gaseous ScCl2, name: scandium dichloride
functional: binary-encounter-Bethe (BEB) theory on G0W0 levels//ωB97X-D3(BJ)
remark: not checked against measurements
electron-impact TICS at 50 eV: 11.0 Å²
electron-impact TICS at 70 eV: 11.3 Å²
electron-impact TICS at 100 eV: 10.8 Å²
electron-impact TICS at 200 eV: 8.31 Å²
electron-impact TICS at 500 eV: 4.78 Å²
electron-impact TICS at 1000 eV: 2.87 Å²

gaseous Rh(C5Me5)(CO)2, name: dicarbonyl(pentamethylcyclopentadienyl)rhodium
functional: binary-encounter-Bethe (BEB) theory on G0W0 levels//ωB97X-D3(BJ)
remark: not checked against measurements
electron-impact TICS at 50 eV: 36.9 Å²
electron-impact TICS at 70 eV: 39.2 Å²
electron-impact TICS at 100 eV: 38.3 Å²
electron-impact TICS at 200 eV: 30.8 Å²
electron-impact TICS at 500 eV: 18.3 Å²
electron-impact TICS at 1000 eV: 11.1 Å²

gaseous Ca(O2CH), name: (formato)calcium
functional: binary-encounter-Bethe (BEB) theory on G0W0 levels//ωB97X-D3(BJ)
remark: not checked against measurements
electron-impact TICS at 50 eV: 8.90 Å²
electron-impact TICS at 70 eV: 9.04 Å²
electron-impact TICS at 100 eV: 8.62 Å²
electron-impact TICS at 200 eV: 6.79 Å²
electron-impact TICS at 500 eV: 4.02 Å²
electron-impact TICS at 1000 eV: 2.45 Å²

gaseous SiMe2(NEtMe), name: (ethylmethylamido)dimethylsilicon
functional: binary-encounter-Bethe (BEB) theory on G0W0 levels//ωB97X-D3(BJ)
remark: not checked against measurements
electron-impact TICS at 50 eV: 21.0 Å²
electron-impact TICS at 70 eV: 21.8 Å²
electron-impact TICS at 100 eV: 20.9 Å²
electron-impact TICS at 200 eV: 16.2 Å²
electron-impact TICS at 500 eV: 9.35 Å²
electron-impact TICS at 1000 eV: 5.62 Å²

gaseous Ru(dmbd), name: (2,3-dimethylbutadiene)ruthenium
functional: binary-encounter-Bethe (BEB) theory on G0W0 levels//ωB97X-D3(BJ)
remark: not checked against measurements
electron-impact TICS at 50 eV: 25.9 Å²
electron-impact TICS at 70 eV: 26.6 Å²
electron-impact TICS at 100 eV: 25.5 Å²
electron-impact TICS at 200 eV: 19.9 Å²
electron-impact TICS at 500 eV: 11.6 Å²
electron-impact TICS at 1000 eV: 6.97 Å²

gaseous ZrH2F, name: fluorodihydridozirconium
functional: binary-encounter-Bethe (BEB) theory on G0W0 levels//ωB97X-D3(BJ)
remark: not checked against measurements
electron-impact TICS at 50 eV: 6.98 Å²
electron-impact TICS at 70 eV: 7.26 Å²
electron-impact TICS at 100 eV: 7.05 Å²
electron-impact TICS at 200 eV: 5.65 Å²
electron-impact TICS at 500 eV: 3.39 Å²
electron-impact TICS at 1000 eV: 2.08 Å²

gaseous ZrMe(OMe), name: methoxo(methyl)zirconium
functional: binary-encounter-Bethe (BEB) theory on G0W0 levels//ωB97X-D3(BJ)
remark: not checked against measurements; a ground state's spin is unsure
electron-impact TICS at 50 eV: 14.5 Å²
electron-impact TICS at 70 eV: 14.9 Å²
electron-impact TICS at 100 eV: 14.2 Å²
electron-impact TICS at 200 eV: 11.1 Å²
electron-impact TICS at 500 eV: 6.44 Å²
electron-impact TICS at 1000 eV: 3.89 Å²

gaseous Ir(MeCp)(CO), name: carbonyl(methylcyclopentadienyl)iridium
functional: binary-encounter-Bethe (BEB) theory on G0W0 levels//ωB97X-D3(BJ)
remark: not checked against measurements; a ground state's spin is unsure
electron-impact TICS at 50 eV: 24.1 Å²
electron-impact TICS at 70 eV: 25.3 Å²
electron-impact TICS at 100 eV: 24.6 Å²
electron-impact TICS at 200 eV: 19.6 Å²
electron-impact TICS at 500 eV: 11.6 Å²
electron-impact TICS at 1000 eV: 7.03 Å²

gaseous Si(NMe2)2(NEtMe), name: bis(dimethylamido)(ethylmethylamido)silicon
functional: binary-encounter-Bethe (BEB) theory on G0W0 levels//ωB97X-D3(BJ)
remark: not checked against measurements
electron-impact TICS at 50 eV: 31.3 Å²
electron-impact TICS at 70 eV: 32.8 Å²
electron-impact TICS at 100 eV: 31.7 Å²
electron-impact TICS at 200 eV: 24.8 Å²
electron-impact TICS at 500 eV: 14.4 Å²
electron-impact TICS at 1000 eV: 8.69 Å²

gaseous InMe(NH2), name: amido(methyl)indium
functional: binary-encounter-Bethe (BEB) theory on G0W0 levels//ωB97X-D3(BJ)
remark: not checked against measurements
electron-impact TICS at 50 eV: 10.6 Å²
electron-impact TICS at 70 eV: 11.1 Å²
electron-impact TICS at 100 eV: 10.8 Å²
electron-impact TICS at 200 eV: 8.72 Å²
electron-impact TICS at 500 eV: 5.26 Å²
electron-impact TICS at 1000 eV: 3.24 Å²